Calculated properties

orthorhombic Ni$_2$CuAgC$_8$N$_8$ in Amm2 was studied in PET-OMat-S+D3(BJ) (machine-learned potential) (remark: doubtful: the cell and its end members may not have kept one structure), where its enthalpy of mixing ΔH$_{mix}$ from the Cmcm end members NiCuC$_4$N$_4$ and NiAgC$_4$N$_4$ equals 12.29 meV per atom.